Computed values

Task: estimate the DFT (r2SCAN) result for Pd2CoCuO4 (P2/m, #10) (remark: doubtful: the reference from which the result counts may be unsound).
Answer: formation energy referenced to the R-3m phases of PdCoO2 and PdCuO2 -18.80 meV atom⁻¹